Simulation summary

With PBEsol+DMFT, we obtain for a Cu_Al center in sodalite-type tetracalcium trialuminate (on 1 of 12 sublattice sites) a largest lasting moment of a d shell in the paramagnet of 0.013 μB and a largest instantaneous moment of a d shell of 0.821 μB. Calculations on Fe2Ir3Zn [P4/mmm] with PBEsol+DMFT yield a largest lasting moment of a d shell in the paramagnet of 1.262 μB, a largest instantaneous moment of a d shell of 2.147 μB and a mass enhancement of the quasiparticles of 2.181. Calculations on the (110) surface plane of Hf4Pd [I4/mmm] (4.5 Å thick) with PBEsol+DMFT yield a largest lasting moment of a d shell in the paramagnet of 0.000 μB, a largest instantaneous moment of a d shell of 0.819 μB and a mass enhancement of the quasiparticles of 1.004. Calculations on CrFe3Ta2 [R-3m] with PBEsol+DMFT yield a largest lasting moment of a d shell in the paramagnet of 0.451 μB, a largest instantaneous moment of a d shell of 1.973 μB and a mass enhancement of the quasiparticles of 1.432. Calculations on Cr3Ir [Immm] with PBEsol+DMFT yield a largest lasting moment of a d shell in the paramagnet of 0.264 μB, a largest instantaneous moment of a d shell of 2.009 μB and a mass enhancement of the quasiparticles of 1.271. With PBEsol+DMFT, we obtain for a neutral Li-on-Rh antisite in LiRhGa2 [Fm-3m] (64-atom cell) a largest lasting moment of a d shell in the paramagnet of 0.028 μB and a largest instantaneous moment of a d shell of 1.133 μB. With PBEsol+DMFT, we obtain for B8Co3Fe5 [Pmm2] a largest lasting moment of a d shell in the paramagnet of 0.757 μB and a largest instantaneous moment of a d shell of 1.821 μB. Calculations on FeTeSe [P2/m] with PBEsol+DMFT yield a largest lasting moment of a d shell in the paramagnet of 0.208 μB and a largest instantaneous moment of a d shell of 1.620 μB.